Formula  Space group  System  Functional  Calculated bandgap [eV]
cubic MgScPtAu intermetallic  F-43m  (110)-oriented surface, 11.5 Å film  hybrid DFT (HSE06)  0.00